First-principles data

## ZrSi6C5Ge2 [R3m]
r2SCAN results
N(E) within ~0.4 eV of EF: 0.215 states/eV per atom

## Ti2TaNbCo8 [R3m], +1.5% uniaxial strain along [11-20]
r2SCAN results
N(E) within ~0.4 eV of EF: 1.309 states/eV per atom